First-principles data

We ran r2SCAN on chalcopyrite MgGeAs2 and found that its occupied As 4p band center relative to the valence band maximum is -2.31 eV.
We ran r2SCAN on BaIr2PdGa4 (No. 166) and found that its unscreened intraband plasma energy is 4.57 eV, its minimum unscreened plasma energy over polarizations is 1.86 eV, its energy of the lowest plasmon mode is 12.76 eV, its Q_LSP (−ε′/ε″) at 633 nm is 0.31, its total solar absorptance of an opaque surface is 41 % and its T_vis of a 10 nm film is 32 %.
When Al6Ge5 (No. 167) is calculated with r2SCAN, the hole effective mass in the ab plane is 0.27 m_0 and the hole effective mass along c is 1.9 m_0.
We ran r2SCAN+U on K2RhNp3O12 (No. 1) and found that its volume is 17.6 Å³ per atom.
When C15H12N4O (No. 2) is calculated with r2SCAN+rVV10, the convex hull distance ΔE_hull is 270 meV atom⁻¹, the cohesive energy (E_coh) is 5.17 eV atom⁻¹ and the mass per unit volume is 1.52 g cm⁻³.
We ran r2SCAN on ScHf2Zr4Ti (No. 123) and found that its G is 36.0 GPa, its modulus of elasticity in tension is 95.2 GPa, its Poisson's ratio ν is 0.32, its mass per unit volume is 7.56 g cm⁻³, its incompressibility K is 89.8 GPa and its universal elastic anisotropy (AU) is 1.1.
When the 99Ru Mössbauer resonance in Li3MnRuO6 (No. 5) is calculated with r2SCAN, the isomer shift (IS) at the Ru site relative to Ru metal is 0.06 mm/s, the e²qQ for Ru is 0.26 mm/s, the Vzz at the Ru nucleus is 3.39 ×10²¹ V/m² and the ηQ(Ru) is 0.39.
When SrCa2Cl6 (P-31m) is calculated with r2SCAN+rVV10, the convex hull distance ΔE_hull is 31 meV atom⁻¹, the cohesive energy (E_coh) is 4.40 eV atom⁻¹ and the mass per unit volume is 2.43 g cm⁻³.
When SrBi2S4 (Cmcm) is calculated with r2SCAN+rVV10, the electron effective mass me* along the a direction is 0.16 m_0, the me*[010] is 0.32 m_0 and the electron effective mass along c is 0.85 m_0.
When K2BaHg2Se4 (C2/m) is calculated with r2SCAN+rVV10, the average Bader charge of K is 0.83 e, the average Bader charge of Ba is 1.41 e, the average Bader charge of Hg is 0.29 e and the average Bader charge of Se is -0.91 e.
We ran r2SCAN+rVV10 on C10H8Br2Cl2CuN2 (No. 14) and found that its Cu NQCC (absolute value) is 44.9 MHz, its highest nuclear quadrupole resonance frequency of copper is 22.5 MHz, its Vzz at the Br nucleus is 26.1 ×10²¹ V/m², its ηQ(Br) is 0.35, its Br NQCC (absolute value) is 195 MHz and its highest nuclear quadrupole resonance frequency of bromine is 99.3 MHz.
When HfTiZnC (No. 160) is calculated with r2SCAN, the ⟨V_Bader⟩(Hf) is 13.9 Å3, the ⟨V_Bader⟩(Ti) is 10.2 Å3, the ⟨V_Bader⟩(Zn) is 21.9 Å3 and the ⟨V_Bader⟩(C) is 13.4 Å3.
When MgFe2O2(BO3) (Pbam) is calculated with HSE06, the calculated energy band gap is 1.72 eV.
We ran r2SCAN+rVV10 on YSnTe3 (C2/m) and found that its elastic tensor component C11 is 51.9 GPa, its elastic tensor component C12 is 26.2 GPa, its elastic tensor component C13 is 28.8 GPa, its elastic tensor component C22 is 48.8 GPa, its elastic tensor component C23 is 25.6 GPa and its elastic tensor component C33 is 80.4 GPa.
We ran r2SCAN on NaAs (P21/c) and found that its conduction-band effective mass is 0.37 m_0.
We ran r2SCAN on Sc2Ni9Sn (No. 123) and found that its net magnetization is 0.11 T and its electron spin polarisation at εF is -77 %.
When SrPd5Te2 (No. 71) is calculated with r2SCAN, the volume is 20.6 Å³ per atom.
When ZrMnFe (Amm2) is calculated with r2SCAN, the DOS at the Fermi level is 0.60 per eV per atom.
We ran r2SCAN on SnIr3Te5 (No. 10) and found that its minimum iridium–tellurium bond distance d_min is 2.62 Å and its minimum tin–iridium bond distance d_min is 2.69 Å.
We ran r2SCAN on Fe5Co3 (Im-3m) and found that its reflectance (λ = 450 nm) is 53 %, its reflectance (λ = 550 nm) is 51 %, its reflectance (λ = 633 nm) is 53 % and its reflectance (λ = 650 nm) is 54 %.
When AgMn(IO3)3 (No. 2) is calculated with r2SCAN+rVV10, the convex hull distance ΔE_hull is 58 meV atom⁻¹, the cohesive energy (E_coh) is 3.25 eV atom⁻¹, the mass per unit volume is 5.47 g cm⁻³ and the DFT+SOC formation energy is -0.621 eV atom⁻¹.
We ran r2SCAN+U on FrNiCoF6 (Imma) and found that its convex hull distance ΔE_hull is 0.0 meV atom⁻¹, its mass per unit volume is 5.47 g cm⁻³ and its DFT+SOC formation energy is -2.460 eV atom⁻¹.
We ran r2SCAN+rVV10 on Ca2Zr2BiSb (No. 99) and found that its Sb 5s PDOS per atom integrated over occupied states is 1.6, its EF-referenced center of mass of the occupied Sb 5s partial DOS is -9.75 eV, its Sb 5p PDOS per atom integrated over occupied states is 4.4 and its EF-referenced center of mass of the occupied Sb 5p partial DOS is -2.97 eV.
When K3HoSi3O9 (Pmn21) is calculated with r2SCAN, the K 3p PDOS per atom integrated over occupied states is 6.0, the occupied K 3p band center relative to the valence band maximum is -11.79 eV, the Ho 5d PDOS per atom integrated over occupied states is 1.2, the occupied Ho 5d band center relative to the valence band maximum is -2.37 eV, the Si 3p PDOS per atom integrated over occupied states is 0.9 and the occupied Si 3p band center relative to the valence band maximum is -3.78 eV.